DFT results

Calculations on a single N-for-O substitution in a low-density model of amorphous InGaZnO4 at 4.75 g/cm³ (average over sites, Fermi energy at the conduction band bottom, with respect to ½N2 and ½O2) with HSE06 (remark: a learned potential made the glass; not checked against measurements, and a related check on crystals missed; a single hole may be bound too weakly) yield a charged-state formation energy (q = 0) of 4.62 eV.

With r²SCAN+rVV10, we obtain for the band of the skeletal bend at N bonded to two C and Hf (mixed with the skeletal bend at Hf bonded to five C, two N and Si; motion of the slab's own bonds; 2 modes per cell) at the reacting site after the step Si-H* + HfCp(NMe2)3 → Si-Hf(C5H5)(NMe2)2* + HNMe2 on Si(100)-(2×1) with the dangling bond of each dimer atom saturated by H (lateral cell size 1.2 nm²) (remark: the product may have lower forms; less sure, as it couples to atoms that were held) an assigned motion's contribution to the vibrational band of 31 %.

With r2SCAN, we obtain for the intrinsic stacking fault on (111) in ZnS (F-43m) (under 3% tensile strain along the plane's normal, counting the work against that constant stress, repeated every 45 Å) (remark: not checked against measurements; a shift away from the gap comes only from the repetition) a theoretical band gap reduction of -0.005 eV, a valence-band offset relative to the perfect crystal (positive when the edge is higher) of 0.003 eV and a ΔE_c relative to the perfect crystal (positive = higher in energy) of 0.008 eV.

With r²SCAN on r²SCAN+rVV10 geometries, we obtain for intact adsorbed SiMe3(OH) on clean (110) surface of RuAl (adsorbed at an areal density of 1.00/nm²) a work function Φ of the adsorbate/substrate system of 3.70 eV.

Calculations on bis(ethylbenzene)molybdenum adsorbed on a full inhibitor layer of pyridine (bound by pyridine → C5H4N* + ½ H2; 4.6 per nm²), less one molecule per cell, on clean molybdenum (110) surface (lateral cell area: 1.54 nm²) with transition-state theory on optB88-vdW//r²SCAN+rVV10 (remark: not checked against measurements; a structure isn't fully relaxed; with estimated vibrations) yield an E_a(molecular desorption, 250 °C) in the Arrhenius rate law of 0.69 eV, a log10 of the molecular desorption rate constant in s⁻¹ at 150 °C of 10.2, a log10 of the molecular desorption rate constant in s⁻¹ at 250 °C of 11.8 and a log10 of the molecular desorption rate constant in s⁻¹ at 350 °C of 12.8.

Calculations on the reaction O-H* + HfCl4 → O-HfCl3* + HCl on amorphous WO3 with 4.1 OH per nm² (a model of tungsten's native oxide) (1.46 nm² cell, gas at 10 Pa) with transition-state theory on ωB97M-V//r²SCAN+rVV10 (remark: r2SCAN+rVV10 missed its lab check on sticking probabilities; one patch of a glass that a learned potential made) yield an Arrhenius parameter E_a for the rate constant from the adsorbed state at 250 °C of 0.43 eV, a log10 of the rate constant from the adsorbed state in s⁻¹ at 250 °C of 8.5, a lg(k_rev/s⁻¹), T = 250 °C of 10.0 and a log10 of the reaction probability at 250 °C of 0.0.

Calculations on the reaction RuH* → Ru* + H* on Ru/Si-terminated CsCl-type RuSi(110) with harmonic transition-state theory on rev-vdW-DF2 (remark: this method missed its lab check on barriers) yield a log10 of the forward rate constant in s⁻¹ at 200 °C of 8.7, a log10 of the forward rate constant in s⁻¹ at 300 °C of 9.4, a log10 of the forward rate constant in s⁻¹ at 400 °C of 10.0 and a 300 °C reverse rate constant per site at unit coverages, log10(k/s⁻¹) of 11.3.

Calculations on the gas-phase addition Nb((CH3)3CN)(N(CH3)2)3 + NH3 → Nb((CH3)3CNH)(N(CH3)2)3(NH2) with transition-state theory with Eckart tunneling on ωB97M-V//ωB97X-D3(BJ) (remark: not checked against measurements; may be far slower at low pressure) yield a decadic logarithm of the reaction rate constant in cm³ per molecule per second at 100 °C in the high-pressure limit of -23.8, a decadic logarithm of the reaction rate constant in cm³ per molecule per second at 200 °C in the high-pressure limit of -21.7, a decadic logarithm of the reaction rate constant in cm³ per molecule per second at 300 °C in the high-pressure limit of -20.2 and a decadic logarithm of the reaction rate constant in cm³ per molecule per second at 400 °C in the high-pressure limit of -19.2.

Calculations on wurtzite GaN doped with 33.3% Y on the cation sites (relaxed lattice parameters and positions (zero stress), one Ga32Y16N48 SQS, no configurational averaging) with PBEsol (remark: not checked against measurements) yield a static relative permittivity ε_r normal to c at constant strain of 12.18 and an ε_∥(0) for E ∥ c at fixed strain of 15.86.

Calculations on an N atom (in C7H11NZr; bonded to 2 C and Zr; accepting an H bond from O) of the adsorbed product of the step O-H* + O-Zr(C5H5)(NMe2)2* → (O)2Zr(C5H5)(NMe2)* + HNMe2 (earlier: ZrCp(NMe2)3 binds at O-H and loses NMe2 as HNMe2) on amorphous SiO2 surface with OH at an areal density of 4.1 nm⁻² (adsorbed at an areal density of 0.69/nm²) with r²SCAN on r²SCAN+rVV10 geometries (remark: one small patch, and a learned potential made the glass; the surface is metastable, as it has a lower form; the product may have lower forms) yield a ground-state QTAIM charge of N of -1.29 e, a Bader charge of N with the core hole (hole charge included) of -1.21 e and an adsorbate Bader electron gain in the core-hole state (overstates charge transfer) of 0.19.

Calculations on the gas-phase dissociative ionization e⁻ + TaCl5(py) → TaCl4(py)⁺ + Cl + 2 e⁻ (py: pyridine) with B2GP-PLYP-D3(BJ)//ωB97X-D3(BJ) (remark: not checked against measurements) yield a thermodynamic energy threshold E_thr at 0 K of 10.14 eV.

With ωB97M-V/SMD//B3LYP-D4, we obtain for strained SiO2 etching by OH⁻(aq) (ring cluster SiF2O(SiH2O), Si-O bond broken at SiF2-O) (with 3 extra explicit water molecules and 1 M etchant, via an associative route) (remark: this method missed its lab check; rough, as its top isn't a saddle) a gas-phase electronic contribution to the activation free energy at 25 °C of -13.2 kJ/mol, a contribution of implicit solvation to the free energy of activation at 25 °C of -4.6 kJ/mol, a zero-point correction to the Gibbs free energy barrier at 25 °C of 5.8 kJ/mol, a thermal enthalpy correction to ΔG‡ (excluding ZPE) at 25 °C of 3.3 kJ/mol and a −TΔS contribution to ΔG‡ at 25 °C of 44.8 kJ/mol.

Calculations on Si substituting for F in rutile magnesium fluoride (P4_2/mnm, #136) with r2SCAN yield a silicon Bader net charge at a total defect charge of -3 of -2.75 e.

With rev-vdW-DF2, we obtain for CH3CCH2 adsorbed on N-terminated ε-TaN(10-11) a nearest-neighbour C_ads–Ta_surf distance of 2.20 Å, a nearest-neighbour H_ads–Ta_surf distance of 2.09 Å, a longest carbon-hydrogen bond length in the adsorbate of 1.16 Å and a longest C–C bond in the adsorbed species of 1.52 Å.

Calculations on an isolated pair of neutral Ti and Cs atoms (lowest electronic state found, positive if the Cs end is positive) with scalar-relativistic r²SCAN yield a dipole at 0.3 Å internuclear separation of 1.99 D, a dipole at 0.35 Å internuclear separation of -0.46 D, a dipole at 0.4 Å internuclear separation of -2.13 D, a dipole at 0.45 Å internuclear separation of -1.58 D, a dipole at 0.5 Å internuclear separation of -1.44 D and a dipole at 0.6 Å internuclear separation of -1.44 D.

With r²SCAN+rVV10//rev-vdW-DF2, we obtain for the reaction MoCl4(g) + 6 SiH2Cl2(g) → MoSi2(s) + 4 SiCl4(g) + 6 H2(g) (remark: this method missed its lab check, putting depositions too far uphill) a ΔE_rxn (electronic) of -4.32 eV, a reaction free energy at 200 °C with each gas at 1 bar of -5.16 eV, a reaction free energy at 300 °C with each gas at 1 bar of -5.29 eV and a reaction free energy at 400 °C with each gas at 1 bar of -5.43 eV.

With CCSD(T)//ωB97X-D3(BJ), we obtain for the gas-phase bond fission of BF3(NH3) yielding BF2(NH3) + F (remark: not checked against measurements) a ΔE_diss(0 K) of 7.41 eV.

Calculations on the gas-phase ion-pair formation e⁻ + TiF3(NMe2) → TiF3⁻ + NMe2⁺ + e⁻ with PBE0-D3(BJ)//ωB97X-D3(BJ) (remark: not checked against measurements; a ground state's spin is unsure; the ion is taken intact, though it has a lower isomer) yield a thermodynamic energy threshold E_thr at 0 K of 10.87 eV.

Calculations on the reaction C2H5* → H* + C2H4(g) (β-hydride elimination; the group's β H atom goes to a surface As atom that is bonded to its site) at the two atoms of one dimer (As-C2H5 and bare As) on otherwise clean GaAs(001)-c(4×4)β (the dimer is the middle one of its block, 1.28 nm² cell) with r²SCAN+rVV10 (remark: not checked against measurements; a higher saddle may lie on the way; a lower path may exist; the saddle covers only part of the step) yield a barrier height of 1.89 eV.

With ωB97M-V//ωB97X-D3(BJ), we obtain for the gas-phase dissociative electron attachment e⁻ + TiH4 → TiH3⁻ + H (remark: not checked against measurements) a thermodynamic energy threshold E_thr at 0 K of 1.05 eV.

With ωB97M-V//ωB97X-D3(BJ), we obtain for the gas-phase ion-pair formation e⁻ + Sb(NMe2)3 → Sb(NMe2)2⁺ + NMe2⁻ + e⁻ (remark: not checked against measurements) a thermodynamic energy threshold E_thr at 0 K of 7.92 eV.

Calculations on CH3CH2CH2C* → CH3CH2CHC* + H* on the Si-terminated CoSi2(111) surface with RPBE//rev-vdW-DF2 yield an activation barrier relative to the adsorbed reactant of 0.82 eV.

Calculations on the fcc Ir Σ3 [1-10] ATGB with (331)/(5 5 11) planes with PBEsol + Landauer transport (remark: the same calculation in r2SCAN missed its lab check) yield a specific resistance (resistance × area) of 0.253 fΩ m², a mean probability of electron backscattering into the (331) grain for incidence from that grain of 33.4 %, a mean probability of electron backscattering into the (5 5 11) grain for incidence from that grain of 34.2 % and an area-normalized Landauer conductance of 1.333 ×10¹⁵ S/m².

Calculations on gaseous PdOBr⁺ (triplet, cation of: bromooxopalladium) with r²SCAN-D4//ωB97X-D3(BJ) (remark: a ground state's spin is unsure) yield a quintet-state electronic energy with respect to the triplet state of 0.24 eV.

With r²SCAN-D4/SMD//B3LYP-D4, we obtain for aqueous-phase scission of the silicon–germanium bond in SiH2(GeH3)-GeH3 (a molecular model for SiGe) by the NH2O⁻ ion (with 3 extra explicit water molecules and 1 M etchant, via an associative route) (remark: this method missed its lab check; no saddle was found, so a constrained structure stands in for it) an activation free energy from the separated reactants to the first transition state (Si–O bond formation) at 25 °C of 29.6 kJ/mol.

With r²SCAN on r²SCAN+rVV10 geometries, we obtain for a surface O atom (bonded to H and 2 Al, and to Mg of the adsorbate; donating an H bond to O; 1.3 Å below the adsorbate-free surface's top heavy atom) beside intact adsorbed MgCp2 on amorphous Al2O3 surface with OH at an areal density of 7.2 nm⁻² (adsorbed at an areal density of 0.90/nm²) (remark: one small patch, and a learned potential made the glass; the surface is metastable, as it has a lower form; partly dissociated, with a bond stretched by over 18%; a bond of the surface opens) a ground-state QTAIM charge of O of -1.56 e and a Bader charge of O with the core hole (hole charge included) of -0.95 e.

Calculations on an ordered monolayer of the amine C4H11N (R-NH2 → RNH2*, R = butyl) on clean monoclinic HfO2(-111) (4.58 × 10¹⁴ molecules/cm², 2 per cell) with r²SCAN+rVV10 on rev-vdW-DF2 geometries (remark: this kind of calculation missed its lab check; such changes were mostly too negative) yield a work function shift ΔΦ on coating (vacuum-level step, excluding band bending) of -2.68 eV.

With r²SCAN-D4/SMD//B3LYP-D4, we obtain for the aqueous reaction CH3COOH + Si(OH)3(OSiF(OH)2) → SiF(OH)2(OC(O)(CH3)) + Si(OH)4 (1 M in pure H2O, no dissociation, no explicit solvent waters) (remark: checked against only a few measurements) a ΔG_rxn at 25 °C of 30.0 kJ/mol.

Calculations on the aqueous conversion of [ZrF(OH)2(H2O)4]⁺ (pentagonal bipyramidal, singlet) to [ZrF(OH)2(H2O)3]⁺ (octahedral, singlet) (balanced by liquid water) with r²SCAN-D4/SMD//B3LYP-D4 with no outer waters (remark: not checked against measurements) yield a ΔG°(25 °C) of -9.6 kJ/mol.

With r²SCAN + SOC, we obtain for Ba3Al2Sn2 (Immm, #71) (structure optimized with r2SCAN, axes chosen so that c > b > a) an average carrier speed at the Fermi level of 4.03 ×10⁵ m/s.

Calculations on thermal ALD of IrSi on Si-terminated IrSi(011) (axes b < a < c) from IrF6, then SiH3Cl (doses: 10 Pa for 2 s then 100 Pa for 10 s, with 5 s purges) with a mean-field microkinetic model on r²SCAN+rVV10//rev-vdW-DF2 (worse than guessing on published processes) (remark: this model missed its lab check; some by-products' volatility is assumed; saturation is unsure, as dense layers rebuild the surface; self-limited growth, off the film's composition; the amount may depend on the film's assumed reach) yield a net Ir loading per cycle at T = 300 °C of 4.0 atoms/nm², a net Si loading per cycle at T = 300 °C of 6.6 atoms/nm², a net Ir loading per cycle at T = 400 °C of 17 atoms/nm² and a net Si loading per cycle at T = 400 °C of 28 atoms/nm².

Calculations on the gas-phase proton-transfer reaction TaI5 + N2H4 → Ta(NH2NH)I4 + HI with PW6B95-D3(BJ)//ωB97X-D3(BJ) (remark: the same calculation in ωB97M-V missed its lab check on activation energies) yield a ΔH_TS (298 K, singlet, step 2 of 2, vs. separated reactants) of -44.8 kJ/mol.